Compound	Space group	System	Theory	Remark	Result	observed
CsKPtC2	No. 13	2/2 SL	PET-OMAD-S (machine-learned potential)	-	VRH shear modulus G 17.79 GPa; Young's modulus (Voigt–Reuss–Hill average) 46.43 GPa; Poisson's ratio ν_H in the Hill approximation 0.305; longitudinal wave velocity of the polycrystalline aggregate 3.539 km/s; transverse elastic wave velocity in the polycrystal 1.875 km/s; Θ_D (elastic) 211.5 K	-
gallium selenide	-	2D sheet, 180°-twisted bilayer with Se in the hollow position	PBE+D3(BJ)	-	length of lattice vector a 3.773 Å; average nearest-neighbor distance 2.461 Å; z_max − z_min of the atomic positions 12.71 Å; spacing d between monolayer centers in the bilayer 7.904 Å	-
ordered Cd0.75Zn0.25Te0.25S0.25Se0.5	No. 6	2/2 SL	DFT-PBEsol	-	ρ_calc 5.549 g cm⁻³; length of lattice vector a 6.931 Å; unit-cell edge length b 4.229 Å; c-axis lattice parameter 14.71 Å; β angle of the conventional unit cell 90.15 deg; average nearest-neighbor distance around S (CN = 4) 2.492 Å	-
Co2NiPdSi3Ge	Pm	1 + 1 superlattice	MACE-MPA-0 (machine-learned potential)	-	VRH shear modulus G 71.66 GPa; Young's modulus (Voigt–Reuss–Hill average) 188.1 GPa; frequency of the highest optical mode at Γ in the computed cell 373.4 cm⁻¹; Poisson's ratio ν_H in the Hill approximation 0.312; longitudinal wave velocity of the polycrystalline aggregate 6.085 km/s; transverse elastic wave velocity in the polycrystal 3.178 km/s	-
Mg2CdAsP	No. 25	1/1 SL	DFT-PBEsol	-	average nearest-neighbor distance around P (CN = 7) 2.699 Å	-
GeSSe	-	2D sheet, bilayer, one layer rotated by 180°, Se directly above Se	SevenNet-l3i5+D3(BJ) (machine-learned potential)	-	binding energy per unit area between the two layers 0.340 J/m^2	-
AlInGa2Sb4	P222	1 + 1 superlattice	DFT-PBEsol	-	formation energy from the elements 0.01 eV per atom	-
WSeTe	-	2D sheet	RPBE	doubtful	VBM depth below vacuum 4.42 eV	-
ordered CsSnI0.5Br2Cl0.5	No. 123	1/1 SL	DFT-r2SCAN	-	hole effective mass m_h* harmonically averaged over directions 0.071 m0	-
thorium nitride chloride	No. 129	-	PET-MAD-S 1.6 (machine-learned potential)	-	formation energy from the elements -2.48 eV per atom	-
In2GaAs2Sb	P3m1	-	optB88-vdW	doubtful: it includes the strain energy of another functional's geometry	formation energy from the elements -0.18 eV per atom	-
MnFeW2Si4	Pmc21	2 + 2 superlattice	DFT-PBE	-	near-Fermi-level density of states (DOS, window half-width ≈ 0.4 eV) 0.603 states/eV per atom; spin polarization near E_F -4.52 %; maximum local spin moment 1.328 μB	-
ordered Zn0.5Hg0.5S	No. 156	-	PET-OMat-S (machine-learned potential)	-	elastic constant C44 22.69 GPa; frequency of the highest optical mode at Γ in the computed cell 308.2 cm⁻¹	-
Cu4O2SeS	No. 3	1/1 SL	RPBE	doubtful: it includes the strain energy of another functional's geometry	formation energy from the elements -0.15 eV per atom	-
SbBiSeTe2	-	2D sheet, bilayer, parallel stacking, Te over Te	DFT-HSE06	doubtful	VBM depth below vacuum 5.13 eV	-
cubic barium stannate	-	-	DFT-HSE06	-	computed band gap 2.37 eV	band gap = 3.1 eV (perovskite)